Compound & Symmetry & Theory & Result \\
\hline
CuZnCr$_4$Te$_8$ & F$\bar{4}$3m & r2SCAN+rVV10 & elastic stiffness constant C$_{11}$ 93.4 GPa; elastic stiffness constant C$_{12}$ 46.9 GPa; elastic stiffness constant C$_{44}$ 23.1 GPa \\
Mg$_3$Rh$_2$Cu & Cmmm & DFT-r2SCAN & elastic stiffness constant C$_{11}$ 198 GPa; elastic stiffness constant C$_{12}$ 54.6 GPa; elastic stiffness constant C$_{13}$ 81.6 GPa; elastic stiffness constant C$_{22}$ 194 GPa; elastic stiffness constant C$_{23}$ 81.3 GPa; elastic stiffness constant C$_{33}$ 168 GPa \\
BaGa$_2$O$_4$ & C2 & DFT-r2SCAN & elastic stiffness constant C$_{44}$ 4.5 GPa; elastic stiffness constant C$_{55}$ 29.0 GPa; elastic stiffness constant C$_{66}$ 6.7 GPa; elastic stiffness constant C$_{15}$ 7.5 GPa; elastic stiffness constant C$_{25}$ -0.7 GPa; elastic stiffness constant C$_{35}$ 7.3 GPa \\
Ca$_2$FeAl$_2$Si$_4$BO$_{16}$ & P$\bar{1}$ & r2SCAN+U & elastic stiffness constant C$_{24}$ 12.5 GPa; elastic stiffness constant C$_{25}$ -5.0 GPa; elastic stiffness constant C$_{26}$ 5.4 GPa; elastic stiffness constant C$_{34}$ 6.2 GPa; elastic stiffness constant C$_{35}$ 18.2 GPa; elastic stiffness constant C$_{36}$ 4.7 GPa \\
Pd$_8$InBi$_2$ & Immm & DFT-r2SCAN & elastic stiffness constant C$_{44}$ 47.6 GPa; elastic stiffness constant C$_{55}$ 52.2 GPa; elastic stiffness constant C$_{66}$ 52.5 GPa \\
SmNiGe$_3$ & Cmmm & DFT-r2SCAN & elastic stiffness constant C$_{44}$ 66.0 GPa; elastic stiffness constant C$_{55}$ 63.2 GPa; elastic stiffness constant C$_{66}$ 77.9 GPa \\
C$_4$H$_{14}$F$_6$N$_2$O$_6$P$_2$U$_2$ & P2$_1$/c & r2SCAN+rVV10 & elastic stiffness constant C$_{44}$ 14.1 GPa; elastic stiffness constant C$_{55}$ 27.0 GPa; elastic stiffness constant C$_{66}$ 24.7 GPa; elastic stiffness constant C$_{15}$ -16.3 GPa; elastic stiffness constant C$_{25}$ 2.0 GPa; elastic stiffness constant C$_{35}$ -14.3 GPa \\
Cu$_2$Sn$_3$ & P6$_3$/mmc & DFT-r2SCAN & elastic stiffness constant C$_{11}$ 110 GPa; elastic stiffness constant C$_{12}$ 68.1 GPa; elastic stiffness constant C$_{13}$ 56.3 GPa; elastic stiffness constant C$_{33}$ 122 GPa; elastic stiffness constant C$_{44}$ 30.2 GPa \\